Hf3WO8 (Immm) by PBEsol+SOC -> density of states within about 0.4 eV of the Fermi level 0.445 states/eV per atom
CaZrCl6 (Fm-3m, #225) by hybrid DFT (HSE06) (remark: doubtful) -> hole mass (harmonic mean over directions) 1.880 m_e
Ba3OSe2 (P-3m1) by DFT (r2SCAN) -> hole mass (harmonic mean over directions) 0.610 m_e
InAl7N5AsP2 (Pm, #6), +2% [010] uniaxial strain by sX-LDA -> theoretical smallest direct gap 0.188 eV
BePbZn2S4 (I-42m) by GLLB-SC -> mean electron effective mass 0.31 electron masses
ordered BaHf0.5Zr0.5O3 (Fm-3m, #225), at 20 gigapascals by hybrid DFT (HSE06) -> theoretical band gap 5.14 eV
Sr2EuAl (P4mm, #99) by DFT (PBEsol) -> lowest optical phonon at the zone centre (negative if imaginary) 60.44 cm⁻¹
SnGeSi (C2/m), -1.6% biaxial strain in the (100) plane by hybrid DFT (HSE06) -> lowest optical phonon at the zone centre (negative if imaginary) 59.62 cm⁻¹
ScZrRuCu (F-43m, #216), keeping the ScZrRuIr lattice by DFT (r2SCAN) -> density of states within about 0.2 eV of the Fermi level 0.586 states/eV per atom, Drude plasma energy (mean over directions) 4.597 eV, resistivity times mean free path, ρλ (mean over directions) 11.64 10⁻¹⁶ Ω m²
Ag2Zn (I4/mmm, #139), -1.2% (100) biaxial strain by HSE12s -> volume 16.7 Å³ per atom
NbCu3 (P4/mmm, #123) by DFT (PBEsol) (remark: without LO-TO splitting) -> highest zone-center phonon frequency 253 cm⁻¹
TiCo4Au (F-43m, #216) by DFT (LDA) -> theoretical band gap 0.00 eV
TiNb2 (Fd-3m, #227), keeping the TiW2 lattice by HISS -> density of states within about 0.2 eV of the Fermi level 1.398 states/eV per atom
Au2InGaO4 (Pnnm) by DFT (LDA) -> volume 12.9 Å³ per atom
Pt2Ge (P63/mmc, #194) by DFT (PBEsol) -> density of states within about 0.2 eV of the Fermi level 0.518 states/eV per atom
Ca2MgBiAs (Cmc21, #36) by PET-OMat-S (machine-learned potential) -> shear modulus (Hill average) 25.53 GPa, Young's modulus (Hill average) 62.27 GPa, Poisson's ratio (Hill average) 0.220, longitudinal speed of sound in a polycrystal 3.952 km/s, transverse speed of sound in a polycrystal 2.369 km/s, elastic Debye temperature 255.9 K
B2 VRu (Pm-3m) by HISS -> density of states within about 0.2 eV of the Fermi level 1.127 states/eV per atom, mean Fermi velocity 4.333 10⁵ m/s
ordered Hf0.5Ti0.5MoSi2 (Pm, #6) by DFT (r2SCAN) -> formation energy -0.51 eV per atom
NbPd2Pt (P4/mmm) by DFT (LDA) -> volume 14.8 Å³ per atom
AgZn2BO4 (I-42m, #121) by DFT (PBEsol) -> lowest optical phonon at the zone centre (negative if imaginary) 74.91 cm⁻¹
Mo3W2Al (P4/mmm, #123) by BEEF-vdW -> density of states within about 0.2 eV of the Fermi level 1.018 states/eV per atom
RbPbTlBr6 (P312, #149), +1.5% (11-20) biaxial strain by DFT (LDA) -> theoretical band gap 1.33 eV
Ti2GaC (R-3m, #166) by MS-PBEl -> density of states within about 0.2 eV of the Fermi level 0.324 states/eV per atom, mean Fermi velocity 4.603 10⁵ m/s
alpha-tantalum hemicarbide by DFT (r2SCAN) -> resistivity times mean free path, ρλ (along c) 19.77 10⁻¹⁶ Ω m²